[ωB97M-V/SMD//B3LYP-D4] INT3 of Zr-O bond cleavage in the Zr(OH)₃-OZr(OH)₃ cluster model of ZrO₂ by H₃PO₄ in aqueous solution, no further explicit waters, etchant at 1 mol/L, a path on which the metal first binds the new group; at this point: with the bond whole and a new group other than water on the metal: Wiberg bond index (WBI) for the Zr-O bond to the departing group = 0.33, IAO charge on the central Zr atom = 1.78 e, partial charge on the leaving oxygen from intrinsic atomic orbital analysis = -0.80 e